{"formula": "Si5C", "sg": "Imm2, No. 44", "xc": "DFT-PBEsol", "average DOS within approximately ±0.2 eV of the Fermi level [states/eV per atom]": 0.078}
{"formula": "3C-carborundum", "experimental value": "a = 4.359 Å (β (fcc)), density = 3.17 g/cm³ (β, whiskers)", "xc": "DFT-PBE", "length of lattice vector a [Å]": 4.378, "density ρ [g/cc]": 3.174, "average nearest-neighbor distance ⟨dNN⟩ [Å]": 1.896, "average bond length from C to its 4 closest atoms [Å]": 1.896}
{"formula": "Ta2NbGe4Si2", "case": "film with its surfaces parallel to the (001) planes, ~13 Å thick, indexed on the ordered crystal's axes", "xc": "DFT (LDA)", "electron work function [eV]": 4.58}
{"formula": "HP3-silicon(IV) sulfide", "experimental value": "SiS2 (Ibam): formation enthalpy = -250.6 kJ/mol (298 K)", "xc": "DFT-PBE", "formation energy [eV per atom]": -0.63}
{"formula": "rhombohedral gallium(III) fluoride", "case": "neutral Ga monovacancy, cell size N_atoms = 32", "experimental value": "undoped GaF3 (R-3c): band gap = 9.8 eV", "xc": "HSE06@PBE", "calculated widest band gap in the vicinity of the Fermi level [eV]": 3.521, "calculated E_LUMO − E_HOMO [eV]": 2.433, "total magnetic moment per cell [μ_B]": 3, "largest single-site spin moment (m_max) [μ_B]": 0.369}
{"formula": "Hf4CN2", "sg": "I-4m2, No. 119", "case": "substitutional O on the N site (site 1 of 2), sublattice concentration 1/10", "xc": "DFT-PBE", "average DOS within approximately ±0.4 eV of the Fermi level [states/eV per atom]": 0.478}
{"formula": "YSc2In2N5", "sg": "C2/m, No. 12", "xc": "DFT-r2SCAN", "formation energy [eV per atom]": -1.21}
{"formula": "SeS5", "sg": "C2, No. 5", "xc": "PBE+D3(BJ)", "formation energy [eV per atom]": -0.06}